Task: estimate the GGA-PBEsol result for a neutral H interstitial defect in tetragonal TaRh2Ni (space group P4/mmm, tetragonal) (32-site supercell).
Answer: electronic density of states near the Fermi level (within about 0.4 eV) 0.617 states/eV per atom

Q: What does HSE give for N at the O position in tetragonal Fr2VOF5 (space group I4mm, tetragonal) (site fraction 1/4)?
A: The calculated energy of the lowest unoccupied state relative to the highest occupied state is 1.986 eV, the total spin moment m_s of the cell is 1 μ_B and the maximum local spin moment is 0.917 μ_B.